{"formula": "BaSrPdO4", "sg": "I4mm", "xc": "DFT (r2SCAN)", "barium 5d density of states at the Fermi energy per eV per barium atom": 0.025, "strontium 4d density of states at the Fermi energy per eV per strontium atom": 0.019, "palladium 4d density of states at the Fermi energy per eV per palladium atom": 0.61, "oxygen 2p density of states at the Fermi energy per eV per oxygen atom": 0.27}
{"formula": "Ca2Pt5Cu2In", "sg": "P4/mbm", "xc": "DFT (r2SCAN)", "calcium 3d density of states at the Fermi energy per eV per calcium atom": 0.19, "platinum 5d density of states at the Fermi energy per eV per platinum atom": 0.29, "copper 3d density of states at the Fermi energy per eV per copper atom": 0.093, "indium 5s density of states at the Fermi energy per eV per indium atom": 0.081, "indium 5p density of states at the Fermi energy per eV per indium atom": 0.58}
{"formula": "Zn4CuSc5", "sg": "P4/mmm, tetragonal", "xc": "DFT (r2SCAN)", "scandium 3d density of states at the Fermi energy per eV per scandium atom": 1.09, "copper 3d density of states at the Fermi energy per eV per copper atom": 0.11, "zinc 3d density of states at the Fermi energy per eV per zinc atom": 0.020}
{"formula": "BaNi4Ga2", "sg": "P42/mnm", "xc": "DFT (r2SCAN)", "barium 5d density of states at the Fermi energy per eV per barium atom": 0.30, "nickel 3d density of states at the Fermi energy per eV per nickel atom": 0.51, "gallium 4s density of states at the Fermi energy per eV per gallium atom": 0.043, "gallium 4p density of states at the Fermi energy per eV per gallium atom": 0.32}
{"formula": "TaAlGe", "sg": "F222", "xc": "DFT (r2SCAN)", "tantalum 5d density of states at the Fermi energy per eV per tantalum atom": 0.64, "aluminum 3p density of states at the Fermi energy per eV per aluminum atom": 0.095, "germanium 4s density of states at the Fermi energy per eV per germanium atom": 0.016, "germanium 4p density of states at the Fermi energy per eV per germanium atom": 0.12}
{"formula": "Mg2NiSn2", "sg": "C2/m", "xc": "DFT (r2SCAN)", "nickel 3d density of states at the Fermi energy per eV per nickel atom": 0.41, "tin 5s density of states at the Fermi energy per eV per tin atom": 0.040, "tin 5p density of states at the Fermi energy per eV per tin atom": 0.35}
{"formula": "Pb3AgZr5", "sg": "P63/mcm, hexagonal", "xc": "DFT (r2SCAN)", "zirconium 4d density of states at the Fermi energy per eV per zirconium atom": 1.26, "silver 4d density of states at the Fermi energy per eV per silver atom": 0.053, "lead 6s density of states at the Fermi energy per eV per lead atom": 0.015, "lead 6p density of states at the Fermi energy per eV per lead atom": 0.12}
{"formula": "YCaSb", "sg": "I4/mmm, tetragonal", "xc": "r²SCAN+rVV10", "calcium 3d density of states at the Fermi energy per eV per calcium atom": 0.40, "yttrium 4d density of states at the Fermi energy per eV per yttrium atom": 0.93, "antimony 5s density of states at the Fermi energy per eV per antimony atom": 0.005, "antimony 5p density of states at the Fermi energy per eV per antimony atom": 0.061}
{"formula": "Eu2TlSe3", "sg": "Immm, orthorhombic", "xc": "r²SCAN+rVV10", "thallium 6s density of states at the Fermi energy per eV per thallium atom": 0.26, "thallium 6p density of states at the Fermi energy per eV per thallium atom": 0.039, "europium 5d density of states at the Fermi energy per eV per europium atom": 0.079, "europium 4f density of states at the Fermi energy per eV per europium atom": 2.81, "selenium 4p density of states at the Fermi energy per eV per selenium atom": 0.25}
{"formula": "NbMoPt14", "sg": "P4/mmm", "xc": "DFT (r2SCAN)", "niobium 4d density of states at the Fermi energy per eV per niobium atom": 0.37, "molybdenum 4d density of states at the Fermi energy per eV per molybdenum atom": 1.11, "platinum 5d density of states at the Fermi energy per eV per platinum atom": 0.77}
{"formula": "Sn4Cu4Hf3", "sg": "I-42m, tetragonal", "xc": "DFT (r2SCAN)", "hafnium 5d density of states at the Fermi energy per eV per hafnium atom": 0.066, "copper 3d density of states at the Fermi energy per eV per copper atom": 0.007, "tin 5s density of states at the Fermi energy per eV per tin atom": 0.001, "tin 5p density of states at the Fermi energy per eV per tin atom": 0.032}
{"formula": "Bi2MnRa", "sg": "I4/mmm, tetragonal", "xc": "r²SCAN+rVV10", "radium 6d density of states at the Fermi energy per eV per radium atom": 0.26, "manganese 3d density of states at the Fermi energy per eV per manganese atom": 0.011, "bismuth 6s density of states at the Fermi energy per eV per bismuth atom": 0.003, "bismuth 6p density of states at the Fermi energy per eV per bismuth atom": 0.17}
{"formula": "B2 RhGa", "sg": "Pm-3m", "xc": "DFT (r2SCAN)", "rhodium 4d density of states at the Fermi energy per eV per rhodium atom": 0.37, "gallium 4s density of states at the Fermi energy per eV per gallium atom": 0.055, "gallium 4p density of states at the Fermi energy per eV per gallium atom": 0.14}
{"formula": "TaHf2Mg3N6", "sg": "C2/m, monoclinic", "xc": "DFT (r2SCAN)", "hafnium 5d density of states at the Fermi energy per eV per hafnium atom": 0.23, "tantalum 5d density of states at the Fermi energy per eV per tantalum atom": 0.75, "nitrogen 2p density of states at the Fermi energy per eV per nitrogen atom": 0.075}
{"formula": "ReNaBr6", "sg": "C2/m, monoclinic", "xc": "r²SCAN+rVV10", "rhenium 5d density of states at the Fermi energy per eV per rhenium atom": 1.58, "bromine 4p density of states at the Fermi energy per eV per bromine atom": 0.35}
{"formula": "ReV2", "sg": "I4/mmm, tetragonal", "xc": "DFT (r2SCAN)", "vanadium 3d density of states at the Fermi energy per eV per vanadium atom": 0.43, "rhenium 5d density of states at the Fermi energy per eV per rhenium atom": 0.15}